According to PET-OMat-S (machine-learned potential), Ag2CaGeS4 in I222, orthorhombic has an enthalpy of formation of -0.69 eV/atom.
At the DFT-PBEsol level, Ge4N4PtZn in P42/mcm, tetragonal shows an enthalpy of formation of 0.93 eV/atom.
At the DFT-HSE06 level, GaIn4Sc6Sn in I4/mmm, tetragonal shows an enthalpy of formation of -0.53 eV/atom.
According to DFT-PBEsol, Au6Hf3Pd2Sc in I4mm, tetragonal has an enthalpy of formation of -0.76 eV/atom.
At the DFT-PBEsol level, ordered Hf0.75Ti0.25O2 in P-43m, cubic shows an enthalpy of formation of -3.52 eV/atom.
According to DFT-HSE06, Hg4SSeTe2 in R3m has an enthalpy of formation of -0.25 eV/atom.
At the WC level, ordered Sn0.75Ge0.25Se2 in C2, monoclinic shows an enthalpy of formation of -0.26 eV/atom.
At the AM05 level, Ca2CuNiGe2 in P-4m2 shows an enthalpy of formation of -0.49 eV/atom.
According to LAK, Al2BiLaO6 in Imm2, orthorhombic (remark: doubtful: it includes the strain energy of another functional's geometry) has an enthalpy of formation of -2.96 eV/atom.
According to DFT (LDA), Cu4MgZr in F-43m, cubic (remark: doubtful: it includes the strain energy of another functional's geometry) has an enthalpy of formation of -0.16 eV/atom.
According to DFT (LDA), Cr4VZr in F-43m, cubic has an enthalpy of formation of 0.04 eV/atom.
According to PET-OMAD-S (machine-learned potential), Ag2InTi in F-43m, cubic has an enthalpy of formation of -0.02 eV/atom.